First-principles data

- free-standing β-Ga2O3 (001) slab (C2/m phase) with 3 cation layers, indexing cell: 12.2 × 3.0 × 5.8 Å, adsorbates: none: r²SCAN+rVV10 (remark: not checked against measurements; it may have no barrier to the lower form; only metastable) σ_surf along the 3.04 Å cell vector (tension-positive convention) -0.80 N/m, surface stress perpendicular to the 3.04 Å cell edge (tensile positive) 2.68 N/m, magnitude of the surface shear stress along the 3.04 Å cell edge 0.02 N/m